Computed values

wurtzite LiF (#186) by r2SCAN → largest squared coupling factor of the longitudinal thickness mode 24.9 %, maximum longitudinal piezoelectric coefficient d_33 31.3 pC/N, maximum longitudinal piezoelectric constant e_33 0.98 C m⁻², largest thin-film transverse piezoelectric coefficient e31,f 1.04 C m⁻², maximum piezoelectric voltage constant g_33 377.5 mV m/N, largest ratio of the squared effective piezoelectric coefficient e31,f to the absolute permittivity 19.8 GPa
MgAl₂TiN₄ (#31) by r2SCAN → largest squared coupling factor of the longitudinal thickness mode 9.9 %, maximum longitudinal piezoelectric coefficient d_33 11.1 pC/N, maximum longitudinal piezoelectric constant e_33 1.67 C m⁻², largest thin-film transverse piezoelectric coefficient e31,f 1.43 C m⁻², maximum piezoelectric voltage constant g_33 87.2 mV m/N, largest ratio of the squared effective piezoelectric coefficient e31,f to the absolute permittivity 17.5 GPa
K₃TaSeS₃ (#160) by r2SCAN+rVV10 → largest squared coupling factor of the longitudinal thickness mode 10.9 %, maximum longitudinal piezoelectric coefficient d_33 52.7 pC/N, maximum longitudinal piezoelectric constant e_33 0.48 C m⁻², largest thin-film transverse piezoelectric coefficient e31,f 0.80 C m⁻², maximum piezoelectric voltage constant g_33 458.6 mV m/N, largest ratio of the squared effective piezoelectric coefficient e31,f to the absolute permittivity 7.4 GPa
Na₂TiF₆ (#146) by r2SCAN → largest squared coupling factor of the longitudinal thickness mode 1.4 %, maximum longitudinal piezoelectric coefficient d_33 6.2 pC/N, maximum longitudinal piezoelectric constant e_33 0.14 C m⁻², largest thin-film transverse piezoelectric coefficient e31,f 0.20 C m⁻², maximum piezoelectric voltage constant g_33 142.4 mV m/N, largest ratio of the squared effective piezoelectric coefficient e31,f to the absolute permittivity 0.9 GPa
B4 MgS by r2SCAN+rVV10 → largest squared coupling factor of the longitudinal thickness mode 7.6 %, maximum longitudinal piezoelectric coefficient d_33 13.8 pC/N, maximum longitudinal piezoelectric constant e_33 0.65 C m⁻², largest thin-film transverse piezoelectric coefficient e31,f 0.61 C m⁻², maximum piezoelectric voltage constant g_33 193.1 mV m/N, largest ratio of the squared effective piezoelectric coefficient e31,f to the absolute permittivity 5.7 GPa
HBO₂ (#33) by r2SCAN → largest squared coupling factor of the longitudinal thickness mode 32.8 %, maximum longitudinal piezoelectric coefficient d_33 19.2 pC/N, maximum longitudinal piezoelectric constant e_33 2.42 C m⁻², largest thin-film transverse piezoelectric coefficient e31,f 1.72 C m⁻², maximum piezoelectric voltage constant g_33 144.9 mV m/N, largest ratio of the squared effective piezoelectric coefficient e31,f to the absolute permittivity 26.2 GPa
AgBS2 (I-42d) by r2SCAN → largest squared coupling factor of the longitudinal thickness mode 0.6 %, maximum longitudinal piezoelectric constant e_33 0.27 C m⁻², largest thin-film transverse piezoelectric coefficient e31,f 0.43 C m⁻², maximum piezoelectric voltage constant g_33 79.9 mV m/N, largest ratio of the squared effective piezoelectric coefficient e31,f to the absolute permittivity 2.2 GPa, piezoelectric d coefficient for hydrostatic loading 0.0 pC/N
KNaSn₂Cl₆ (#146) by r2SCAN+rVV10 → largest squared coupling factor of the longitudinal thickness mode 25.4 %, maximum longitudinal piezoelectric constant e_33 0.78 C m⁻², largest thin-film transverse piezoelectric coefficient e31,f 0.79 C m⁻², largest ratio of the squared effective piezoelectric coefficient e31,f to the absolute permittivity 4.4 GPa, piezoelectric d coefficient for hydrostatic loading 19.8 pC/N, highest piezoelectric coupling k² for thickness-shear vibration 41.1 %
Na₃SnCl₇ (#8) by r2SCAN+rVV10 → largest squared coupling factor of the longitudinal thickness mode 11.5 %, maximum longitudinal piezoelectric constant e_33 0.24 C m⁻², largest thin-film transverse piezoelectric coefficient e31,f 0.14 C m⁻², largest ratio of the squared effective piezoelectric coefficient e31,f to the absolute permittivity 0.4 GPa, piezoelectric d coefficient for hydrostatic loading 24.4 pC/N
LiCaMgAlS₄ (#7) by r2SCAN → largest squared coupling factor of the longitudinal thickness mode 20.7 %, maximum longitudinal piezoelectric coefficient d_33 46.9 pC/N, maximum longitudinal piezoelectric constant e_33 1.00 C m⁻², largest thin-film transverse piezoelectric coefficient e31,f 1.30 C m⁻², maximum piezoelectric voltage constant g_33 349.8 mV m/N, largest ratio of the squared effective piezoelectric coefficient e31,f to the absolute permittivity 18.3 GPa
KCuMgSiS₄ (#7) by r2SCAN → largest squared coupling factor of the longitudinal thickness mode 2.9 %, maximum longitudinal piezoelectric constant e_33 0.41 C m⁻², largest thin-film transverse piezoelectric coefficient e31,f 0.83 C m⁻², maximum piezoelectric voltage constant g_33 344.4 mV m/N, largest ratio of the squared effective piezoelectric coefficient e31,f to the absolute permittivity 8.9 GPa, piezoelectric d coefficient for hydrostatic loading 2.4 pC/N
K₂NaSbSeS₃ (#62) by a symmetry test for piezoelectricity → largest squared coupling factor of the longitudinal thickness mode 0.0 %, maximum longitudinal piezoelectric coefficient d_33 0.0 pC/N, absolute c-axis piezoelectric strain coefficient d_33 0.0 pC/N, maximum longitudinal piezoelectric constant e_33 0.00 C m⁻², largest thin-film transverse piezoelectric coefficient e31,f 0.00 C m⁻², maximum piezoelectric voltage constant g_33 0.0 mV m/N